First-principles data

[HSE06] PdS6Cl2 in P21/c: theoretical E_gap = 2.93 eV
[PBE] Li2Pt in P6/mmm, (20-21) surface: WF = 3.27 eV
[our DFT code (r²SCAN)] sodium-doped Cu2O with a dopant concentration of 10^19.9 cm⁻³, annealed at 600 °C after growth at 700 °C, an anion share of 0.6 and a hydrogen partial pressure of 10^−2 bar (remark: hydrogen from H2 or its compound with the anion, whichever gives it the lower chemical potential): acceptor transition level relative to the VBM = 0.145 eV, log10 of the compensating charge concentration in cm⁻³ = 14.71
[r2SCAN] Sc3MgNi2Ag in P4/nmm, #129: atomic volume = 17.8 Å^3/atom
[VASP (mBJ)] 10-micron film of 2H BP doped to a level of 2 x 10^15 per cm³: reverse breakdown voltage = 764 V, peak E-field at breakdown = 0.965 MV/cm, field strength for an electron impact ionisation rate of 10⁴ per cm = 1.18 MV/cm
[r2SCAN] K2Mg2Be3F12 in P213, #198: E_f = -3.57 eV/atom
[r2SCAN] ZrPd2 in C2/m, #12, treated as non-magnetic: atomic volume = 17.3 Å^3/atom
[r²SCAN+rVV10] Pa2N2Te in P-3m1, (01-11) surface: WF = 3.16 eV